Li3NbSeTe3 (R3m) by HSE06 => calculated band-gap energy 2.32 eV
C6H12CuN2O8 (P-1) by rVV10 => magnetic moment 0.03 μ_B/atom